HISS predicts that a Si dangling bond (backed by two Si and one O) near the interface of Al2O3 on Si(001) (0.6 Å into the Si from interface 1, the upper (001) face of Si against Al2O3, total charge 0, reaction: Si-H + NH3 → Si-NH2 + H2) (remark: one path at one site in one model; the bonds that change differ from those named; not checked against measurements) has a relative energy of the initial configuration (zero: neutral passivated defect alone + gaseous NH₃) of 0.32 eV and a saddle-point energy measured from the neutral passivated site and a gas-phase NH₃ molecule at infinite separation of 1.50 eV.